Computed values

compound, space group, method, remark, ΔH_mix relative to HgZn₃S₄ (Amm2) and HgCd₃S₄ (Amm2) [meV atom⁻¹]
HgZn₂CdS₄, #6, PBEsol+D3, doubtful: it includes the strain energy of another functional's geometry, 16.39